TiWCu in P4/nmm was studied in optPBE-vdW, where its volume equals 15.0 Å³ per atom.
KCaBi in P4/nmm was studied in PBEsol, where its volume equals 39.7 Å³ per atom.